{"formula": "WMo3", "sg": "Immm, no. 71", "xc": "r2SCAN", "450 nm reflectance [%]": 60, "550 nm reflectance [%]": 58, "633 nm reflectance [%]": 59, "650 nm reflectance [%]": 58}
{"formula": "Mg2Al3", "sg": "R-3m", "xc": "r2SCAN", "450 nm reflectance [%]": 91, "550 nm reflectance [%]": 89, "633 nm reflectance [%]": 87, "650 nm reflectance [%]": 88}
{"formula": "Sc3RuGa3Si2", "sg": "P-62m, no. 189", "xc": "r2SCAN", "450 nm reflectance [%]": 55, "550 nm reflectance [%]": 47, "633 nm reflectance [%]": 48, "650 nm reflectance [%]": 50}
{"formula": "La2Ir4AlGe3", "sg": "P-4m2", "xc": "r2SCAN", "450 nm reflectance [%]": 44, "550 nm reflectance [%]": 48, "633 nm reflectance [%]": 48, "650 nm reflectance [%]": 49}